[r2SCAN on HSE06 geometries] c-BN, boron self-interstitial, charge 0, spin 1/2, about C2v symmetry, nucleus: B with 3 N at 1.54 to 1.57 Å and 1 B at 1.55 Å, 2.33 Å from the atom with the most spin, mean of 2 alike (remark: in a test radical the isotropic part was over 25% off the all-electron value): isotropic component of the boron-11 hyperfine interaction = 102 MHz, axial part b of the boron-11 hyperfine tensor (where A∥ = a + 2b) = 16.6 MHz